Calculated properties

amorphous In-Ga-Zn-O (In:Ga:Zn = 2:1:2), O atom (bonded to 3 In and 1 Ga; 3.89 Å from the defect) at interstitial H (charge -1; as a hydroxyl; nearest metals Zn at 2.6 Å, In at 2.6 Å, In at 2.9 Å, In at 2.9 Å and In at 3.0 Å); r²SCAN (remark: not checked against measurements; a learned potential made the glass; it may ionize in a larger cell; metals trap two of the electrons, and in HSE06 such forms are almost never as stable as charge +1; without the cell's charged background, about 0.2 eV higher per unit of positive charge; with the core hole its sign may differ); initial-state O 1s binding energy relative to the average for oxygen in the defect-free film: 0.26 eV; initial-state contribution to the O 1s binding energy shift, referenced to the same atom with no defect present: -0.17 eV
gallium zinc oxide (amorphous, 1 Ga per 2 Zn), O atom (bonded to 2 Ga and 1 Zn; 3.63 Å from the defect) at an O vacancy with one H 2.4 Å away (charge -1; as H on metal; the missing O was bonded to 1 Ga and 3 Zn; the metals nearest to the vacant site are Zn at 1.6 Å, Ga at 1.8 Å, Zn at 2.0 Å, Zn at 2.5 Å and Zn at 3.5 Å); r²SCAN (remark: not checked against measurements; a learned potential made the glass; metals trap two of the electrons, and in HSE06 such forms are almost never as stable as charge +1; without the cell's charged background, about 0.2 eV higher per unit of positive charge; with the core hole its sign may differ); initial-state O 1s binding energy relative to the average for oxygen in the defect-free film: 0.69 eV; initial-state contribution to the O 1s binding energy shift, referenced to the same atom with no defect present: -0.03 eV
indium zinc oxide (amorphous, 1 In per 2 Zn), O atom (bonded to 2 In and 2 Zn; 3.42 Å from the defect) at an O vacancy holding one H (charge -1; as H on metal; the missing O was bonded to 2 In and 2 Zn; nearest metals Zn at 1.9 Å, In at 2.1 Å, In at 2.3 Å, Zn at 2.7 Å and Zn at 3.2 Å); r²SCAN (remark: not checked against measurements; a learned potential made the glass; it may ionize in a larger cell; metals trap two of the electrons, and in HSE06 such forms are almost never as stable as charge +1; without the cell's charged background, about 0.2 eV higher per unit of positive charge; with the core hole its sign may differ); initial-state O 1s binding energy relative to the average for oxygen in the defect-free film: -0.10 eV; initial-state contribution to the O 1s binding energy shift, referenced to the same atom with no defect present: -0.10 eV
amorphous In-Zn oxide (In:Zn = 2:1), O atom (bonded to 4 Zn; 2.73 Å from the defect) at interstitial H (charge -1; as H on metal; nearest metals Zn at 1.6 Å, Zn at 2.2 Å, Zn at 2.7 Å, In at 2.8 Å and Zn at 3.0 Å); r²SCAN (remark: not checked against measurements; a learned potential made the glass; usually not the lowest form at this charge; includes a lasting rearrangement of the glass; without the cell's charged background, about 0.2 eV higher per unit of positive charge; with the core hole its sign may differ); initial-state O 1s binding energy relative to the average for oxygen in the defect-free film: -0.14 eV; initial-state contribution to the O 1s binding energy shift, referenced to the same atom with no defect present: -0.09 eV
amorphous In-Ga-Zn-O (In:Ga:Zn = 3:2:1), O atom (bonded to 2 In and 1 Ga; 3.34 Å from the defect) at interstitial H (charge -1; as H on metal; nearest metals Zn at 1.7 Å, In at 2.0 Å, Ga at 3.0 Å, In at 3.3 Å and Zn at 3.4 Å); r²SCAN (remark: not checked against measurements; a learned potential made the glass; usually not the lowest form at this charge; includes a lasting rearrangement of the glass; without the cell's charged background, about 0.2 eV higher per unit of positive charge; with the core hole its sign may differ); initial-state O 1s binding energy relative to the average for oxygen in the defect-free film: 0.24 eV; initial-state contribution to the O 1s binding energy shift, referenced to the same atom with no defect present: 0.11 eV
amorphous In-Ga-Zn-O (In:Ga:Zn = 1:3:2), O atom (bonded to 2 Ga and 1 Zn; 3.35 Å from the defect) at an O vacancy (charge +2; the missing O was bonded to 2 In and 1 Ga; nearest metals In at 2.2 Å, Ga at 2.8 Å, In at 3.0 Å, Zn at 3.2 Å and Ga at 3.3 Å); r²SCAN (remark: not checked against measurements; a learned potential made the glass; without the cell's charged background, about 0.2 eV higher per unit of positive charge; with the core hole its sign may differ); initial-state O 1s binding energy relative to the average for oxygen in the defect-free film: -0.18 eV; initial-state contribution to the O 1s binding energy shift, referenced to the same atom with no defect present: 0.05 eV
indium zinc oxide (amorphous, 1 In per 5 Zn), O atom (bonded to 2 In and 2 Zn; 3.70 Å from the defect) at an O vacancy (charge +2; the missing O was bonded to 2 In and 2 Zn; nearest metals Zn at 2.3 Å, Zn at 2.4 Å, In at 2.4 Å, In at 2.7 Å and Zn at 2.9 Å); r²SCAN (remark: not checked against measurements; a learned potential made the glass; without the cell's charged background, about 0.2 eV higher per unit of positive charge; with the core hole its sign may differ); initial-state O 1s binding energy relative to the average for oxygen in the defect-free film: -0.22 eV; initial-state contribution to the O 1s binding energy shift, referenced to the same atom with no defect present: 0.11 eV
amorphous Ga-Zn oxide (Ga:Zn = 5:1), O atom (neighbours Ga at 1.80 Å (which has 4 O), Ga at 1.83 Å (5 O), Zn at 2.07 Å (4 O)), defect-free, quenched sample 4; r²SCAN (remark: not checked against measurements; a learned potential made the glass); initial-state O 1s binding energy relative to the average for oxygen in the defect-free film: -0.18 eV